DFT results

At the r2SCAN level, W solute at the Σ13 (431)/[1̄11] symmetrical tilt grain boundary of bcc Mo (most stable site, one solute atom per 1.01 nm²) shows a shortest W–Mo interatomic distance involving the solute of 2.67 Å, a Q_Bader(W solute) of -0.17 e and a Voronoi cell volume of the W solute of 15.9 Å^3.